{"formula": "LiCaScF₆", "sg": "P6̄, no. 174", "xc": "AK13", "calculated smallest valence-to-conduction band gap at the same k-point [eV]": 6.604}
{"formula": "MoIrZn", "sg": "P4mm", "xc": "HSE06", "elastic stiffness c33 [GPa]": 232.8, "elastic stiffness c44 [GPa]": 144.2, "νH": 0.241, "polycrystalline P-wave velocity [km/s]": 5.218, "polycrystalline shear wave velocity [km/s]": 3.047, "θD from the mean sound velocity [K]": 413.6}
{"formula": "LiLuC2O6", "sg": "R-3", "case": "+2.4% uniaxial strain along [0001]", "xc": "MACE-MPA-0 (machine-learned potential)", "energy difference ΔE with respect to the unstrained lattice [meV per atom]": 1.645, "uniaxial stress (tension positive) [GPa]": 2.030}
{"formula": "Hf₅Ga₂C₃", "sg": "R3̄m, no. 166", "xc": "PET-OMAD-S (machine-learned potential)", "Hill shear modulus [GPa]": 101.5, "VRH Young's modulus [GPa]": 246.4, "elastic stiffness c11 [GPa]": 288.6, "elastic stiffness c12 [GPa]": 79.50, "elastic stiffness c13 [GPa]": 80.37, "elastic stiffness c33 [GPa]": 238.8}
{"formula": "Hf₂Sn₂SeS", "sg": "P4mm, no. 99", "xc": "r²SCAN+SOC", "V/N [Å^3/atom]": 21.0}
{"formula": "BaYPt2", "sg": "Amm2", "xc": "PET-MAD-S 1.6 (machine-learned potential)", "V/N [Å^3/atom]": 26.4}
{"formula": "Ta₂ZrV₂N₅", "sg": "P3m1, no. 156", "xc": "TM", "V/N [Å^3/atom]": 10.2}
{"formula": "TiSnO₄", "sg": "I4₁md, no. 109", "xc": "HSE12s", "calculated band gap [eV]": 3.91}
{"formula": "WSSe", "sg": "R3m", "case": "at 4 GPa", "xc": "PBEsol on HSE06 bands + SOC", "directionally averaged electron mobility at room temperature [cm²/Vs]": 893.5, "μe,ab (300 K) [cm²/Vs]": 799.5, "electron mobility parallel to c at room temperature [cm²/Vs]": 1081, "isotropically averaged hole mobility (T = 300 K) [cm²/Vs]": 640.5, "mobility of holes parallel to the basal plane at room temperature [cm²/Vs]": 798.5, "hole mobility along the c axis at room temperature [cm²/Vs]": 324.3}
{"formula": "BeSeO₄", "sg": "I4̄, no. 82", "xc": "HSE06", "E_f [eV/atom]": -1.39, "measured": "BeSeO4 (phase not stated): formation enthalpy = -890.36 kJ/mol (298.15 K)"}
{"formula": "In₂Sb₂TeSe₅", "sg": "Pm, no. 6", "xc": "PBEsol+D3", "reciprocal of the direction-averaged inverse hole effective mass [m_e]": 0.345}
{"formula": "cubic diamond (C)", "xc": "HSE06", "calculated band gap [eV]": 5.38, "measured": "band gap = 5.4 eV (diamond, 0 K)"}